Within transition-state theory on r2SCAN+rVV10, the reaction Ge2H6(g) → GeH3* + GeH3* (dissociative adsorption; GeH3 goes to the Si atom and GeH3 to the P atom) at the two atoms of one dimer (bare Si and bare P) on Si(001)-(2×1) with all other surface sites capped by H (surface cell area 2.36 nm²) (remark: this method missed its lab check on barriers) is found to have a log10 of the rate of crossing the barrier in s⁻¹ (from the gas at 1 Torr, per free site, 400 °C) of 0.3, a log10 of the rate of crossing the barrier in s⁻¹ (from the gas at 1 Torr, per free site, 600 °C) of 0.7, a log10 of the rate of crossing the barrier in s⁻¹ (from the gas at 1 Torr, per free site, 800 °C) of 1.1, a log10 of the rate of crossing the barrier in s⁻¹ (from the gas at 1 Torr, per free site, 1000 °C) of 1.4, a log10 of the rate constant of crossing the barrier in s⁻¹ (from the adsorbed state, 400 °C) of 8.4 and a log10 of the rate constant of crossing the barrier in s⁻¹ (from the adsorbed state, 600 °C) of 9.3. Within rev-vdW-DF2, the elementary step CH3C(O)CHCCHC* + O* → CH2C(O)CHCCHC* + OH* on Ir(111) (remark: not checked against measurements) is found to have a reaction energy (each species adsorbed separately) of 0.11 eV. the aqueous cleavage of the Si-H bond of SiH2(GeH3)-H (a cluster model of SiGe) by HF (3 further explicit waters, etchant at 1 mol/L, associative path) was studied in ωB97M-V/SMD//B3LYP-D4 (remark: this method missed its lab check), where its electronic energy of the reactant complex relative to the separated reactants equals -16.3 kJ/mol, its electronic energy of the first transition state relative to the separated reactants (Si-F forms and 2 H transfers) equals 34.1 kJ/mol, its electronic energy of the intermediate relative to the separated reactants (adduct) equals 32.3 kJ/mol, its electronic energy of the second transition state relative to the separated reactants (Si-H breaks and H transfer) equals 44.4 kJ/mol and its electronic energy of the product complex relative to the separated reactants equals -66.5 kJ/mol. Within RPBE//rev-vdW-DF2, the reaction Co(cyclo[CCHCHCHCH])* → Co* + cyclo[CCHCHCHCH]* on Co/Si-terminated CoSi(100) precovered with 15.4 Si per nm² (1.17 nm² surface supercell) (remark: the surface itself rearranges; the barrier may be too high, as the path starts above the reactants' lowest state; the saddle has no imaginary mode on a rigid slab) is found to have an activation barrier from the adsorbed reactant of 2.01 eV. Within hybrid DFT (HSE06), V_O + 2 H near the a-HfO2/a-SiO2 interface (in the amorphous HfO2, 0.3 Å away from interface 1) (remark: one site in one model; this method missed its lab check) is found to have an isotropic Hf-177 hyperfine coupling of the atom with the most spin (charge state -1) of 66.3 MHz. the gas-phase ligand exchange Pt(MeCp)(CH3)3 + BCl3 → Pt(MeCp)(CH3)2Cl + BCl2CH3 was studied in r2SCAN-D4//ωB97X-D3(BJ) (remark: not checked against measurements), where its reaction enthalpy at 298 K equals -16.2 kJ/mol. Within RPBE on r2SCAN+rVV10 geometries, one Rh atom on a free-standing pristine PtSe2 monolayer with the octahedral 1T structure (remark: not checked against measurements; may not be converged) is found to have a barrier to pass through the sheet from its deepest site of 1.62 eV. Within RPBE//r2SCAN+rVV10, the etch step (*Si)2(*SiH)SiBr + HBr(g) → (*Si)2SiBr2 + *SiH2 (HBr breaking the Si-Si dimer bond) on Si(100)-(2×1):H with one H per dimer atom (1.18 nm² supercell) (remark: not checked against measurements) is found to have a reaction energy (from the separated reactants to the product) of 0.27 eV.